{"compound": "monoclinic HfO2", "space_group": "P21/c", "system": "Al on Hf's site next to La on Hf's site, charge -1, spin 1/2, about C1 symmetry, nucleus: O with 1 Al at 1.87 Å, 1 O at 2.11 Å, 1 Hf at 2.13 Å and 1 La at 2.47 Å, with the most spin", "method": "r2SCAN on HSE06 geometries", "remark": "this charge is never the stable one", "quadrupole coupling eQVzz/h of ¹⁷O [MHz]": -6.91, "net spin on the atom (in its Voronoi cell) [electrons]": 0.466}